SiO2(101) (α-cristobalite, 4.9 single silanols/nm²), reaction O-SiHCl2* + OH → O-SiCl2* + H2O (hydrogen abstraction by a radical; following O-H* + SiHCl3 → O-SiHCl2* + HCl; the grafted Si is bonded to one O of the surface), 1.63 nm² cell
functional: r2SCAN+rVV10
outward dipole of the supercell after the reaction and removal of any gaseous by-product, minus that of the pre-reaction surface: -0.03 e Å